We ran hybrid DFT (HSE06) on a neutral Ti-on-In antisite in Bi1 In1 Ti6 (Amm2) (32-atom cell) and found that its electronic DOS in a window of about ±0.4 eV centered on the Fermi energy is 0.795 states/eV per atom.
We ran DFT (r2SCAN) on a substitutional Ru impurity at the Rh site in ThCr2Si2-type BaRh2As2 (I4/mmm) (10% Ru) and found that its electronic DOS in a window of about ±0.4 eV centered on the Fermi energy is 0.609 states/eV per atom.
When S substituting for C in hexagonal WC (P-6m2) (1 in 18) is calculated with DFT (r2SCAN), the electronic DOS in a window of about ±0.4 eV centered on the Fermi energy is 0.111 states/eV per atom.
When Ge1 N2 Zr3 (P6_3/mmc) is calculated with HISS, the electronic DOS in a window of about ±0.4 eV centered on the Fermi energy is 0.271 states/eV per atom.
We ran DFT (r2SCAN) on In1 Sb1 Zr6 (Pm-3) and found that its electronic DOS in a window of about ±0.4 eV centered on the Fermi energy is 1.172 states/eV per atom.
We ran hybrid DFT (HSE06) on Co2 Fe6 Mn1 (R-3) and found that its electronic DOS in a window of about ±0.4 eV centered on the Fermi energy is 0.393 states/eV per atom, its degree of spin polarisation around EF is -40.42 % and its max. atomic spin moment ms is 3.870 Bohr magnetons.
We ran DFT (r2SCAN) on S2 Sc3 Si1 (C2/m) and found that its electronic DOS in a window of about ±0.4 eV centered on the Fermi energy is 0.307 states/eV per atom.
We ran DFT-PBEsol on Mg3Y2LuIr2Au (Amm2) and found that its electronic DOS in a window of about ±0.4 eV centered on the Fermi energy is 0.599 states/eV per atom and its formation energy referenced to the P-62m phases of Mg3Y3Ir2Au and Mg3Lu3Ir2Au is 0.513 meV per atom.
When the neutral Sr vacancy in Hg1 Sn1 Sr1 (Cmc2_1) (24-atom cell) is calculated with DFT (r2SCAN), the electronic DOS in a window of about ±0.4 eV centered on the Fermi energy is 0.296 states/eV per atom.
When the neutral Ni vacancy (next to 2 Au, 3 Bi, 3 In and 6 Ni) in Au1 Bi1 In1 Ni3 (P3m1) (36-atom cell) is calculated with hybrid DFT (HSE06), the electronic DOS in a window of about ±0.4 eV centered on the Fermi energy is 0.366 states/eV per atom.
We ran DFT (LDA) on In substituting for Au (11-fold site) in ZrAu3Al2 (P63/mmc) (1 in 18) and found that its electronic DOS in a window of about ±0.4 eV centered on the Fermi energy is 0.411 states/eV per atom.
We ran r2SCAN+D3(BJ) on a neutral Se-on-S antisite (site 4 of 6) in Mo1 S3 Se1 Ta1 (P3m1) (36-atom cell) and found that its electronic DOS in a window of about ±0.4 eV centered on the Fermi energy is 0.349 states/eV per atom.
When MnCoO4 (Imma) is calculated with DFT (LDA), the electronic DOS in a window of about ±0.4 eV centered on the Fermi energy is 0.767 states/eV per atom, the degree of spin polarisation around EF is -20.81 % and the max. atomic spin moment ms is 2.633 Bohr magnetons.
We ran hybrid DFT (HSE06) on the neutral Pd vacancy (4-fold site) in As4 La2 Mg1 Pd3 (P-4m2) (40-atom cell) and found that its electronic DOS in a window of about ±0.4 eV centered on the Fermi energy is 0.273 states/eV per atom.
We ran DFT (LDA) on Cu5 Ni5 Sc2 (Pmmm) and found that its electronic DOS in a window of about ±0.4 eV centered on the Fermi energy is 0.718 states/eV per atom.
We ran DFT-PBEsol on Al1 As4 Ga1 Sr3 (Cm) and found that its electronic DOS in a window of about ±0.4 eV centered on the Fermi energy is 0.089 states/eV per atom.
When a neutral interstitial C atom in Ag2 Ge2 La1 Sr1 (P-3m1) (24-atom cell) is calculated with DFT-PBEsol, the electronic DOS in a window of about ±0.4 eV centered on the Fermi energy is 0.460 states/eV per atom.
When Co substituting for Mo in Mo3Al2C (P4132) (1 in 12) is calculated with vdW-DF-C09, the electronic DOS in a window of about ±0.4 eV centered on the Fermi energy is 0.640 states/eV per atom.
When a substitutional Mo impurity at the Cr site in B6 Ca1 Cr2 (Immm) (1 in 6) is calculated with HSEsol, the electronic DOS in a window of about ±0.4 eV centered on the Fermi energy is 0.309 states/eV per atom.
When a substitutional Ag impurity at the Pd site (site 1 of 2) in Au1 Pd5 Sr8 (I-4) (10% Ag) is calculated with DFT (r2SCAN), the electronic DOS in a window of about ±0.4 eV centered on the Fermi energy is 0.489 states/eV per atom.
We ran EV93 on a neutral B-on-C antisite in B1 C1 Pd1 Y1 (P4/nmm) (32-atom cell) and found that its electronic DOS in a window of about ±0.4 eV centered on the Fermi energy is 0.216 states/eV per atom.
When In substituting for Sb in BaSbAs2 (C2/m) (1 in 8) is calculated with mTASK, the electronic DOS in a window of about ±0.4 eV centered on the Fermi energy is 0.133 states/eV per atom.
When a substitutional Pb impurity at the Mg site in Al3 Mg1 Ru2 (P4/mmm) (1 in 9) is calculated with HISS, the electronic DOS in a window of about ±0.4 eV centered on the Fermi energy is 0.162 states/eV per atom.
We ran hybrid DFT (HSE06) on Co1 Nb3 S6 (P6_322) and found that its electronic DOS in a window of about ±0.4 eV centered on the Fermi energy is 0.164 states/eV per atom.